Computed values

r²SCAN+rVV10 run on OH-terminated α-cristobalite SiO2(101) with 4.9 OH nm⁻² as single silanols, reaction O-AlMe2* + iPrOH → O-AlMe(OiPr)* + CH4 (co-reactant's ligand exchange; following O-H* + AlMe3 → O-AlMe2* + CH4; the grafted Al is bonded to one O and one OH of the surface), periodic cell with a 1.63 nm² cross section finished: Al-O distance at the transition state (a bond that the reaction forms) = 1.89 Å, H-O distance at the transition state (a bond that the reaction forms) = 1.33 Å, H-C distance at the transition state (a bond that the reaction forms) = 1.40 Å, O-H distance at the transition state (a bond that the reaction breaks, shorter of two) = 1.10 Å, O-H distance at the transition state (a bond that the reaction breaks, longer of two) = 1.24 Å, Al-C distance at the transition state (a bond that the reaction breaks) = 2.08 Å